Calculated properties

## alpha-Al2O3 (R-3c), Pt-for-Al substitution (Pt_Al), charge +2, spin 1/2, about C1 symmetry, nucleus: Al with 6 O at 1.84 to 1.97 Å, 3.35 Å from the atom with the most spin
HSE06 results
remark: the isotropic part lacks core polarization
a_iso(²⁷Al): -9.66 MHz
²⁷Al anisotropic hyperfine constant b (A∥ = a + 2b): 0.63 MHz

## AlN, Ti-for-Al substitution (Ti_Al), charge -1, spin 1, about C3v symmetry, nucleus: Al with 4 N at 1.85 to 1.92 Å, 2.93 Å from the atom with the most spin, mean of 3 alike
DD-PBE0 on HSE06 geometries results
remark: the isotropic part lacks core polarization
a_iso(²⁷Al): 7.15 MHz
²⁷Al anisotropic hyperfine constant b (A∥ = a + 2b): 0.37 MHz